DFT results

r²SCAN predicts that Hf₃GaCN in P3̄m1, #164 has a hafnium 5d density of states at the Fermi energy per eV per hafnium atom of 0.46, a gallium 4s density of states at the Fermi energy per eV per gallium atom of 0.018, a gallium 4p density of states at the Fermi energy per eV per gallium atom of 0.16, a carbon 2p density of states at the Fermi energy per eV per carbon atom of 0.041 and a nitrogen 2p density of states at the Fermi energy per eV per nitrogen atom of 0.11.
r²SCAN predicts that Pd₂Cu₃Au in Cmmm, #65 has a palladium 4d density of states at the Fermi energy per eV per palladium atom of 0.18, a copper 3d density of states at the Fermi energy per eV per copper atom of 0.12 and a gold 5d density of states at the Fermi energy per eV per gold atom of 0.045.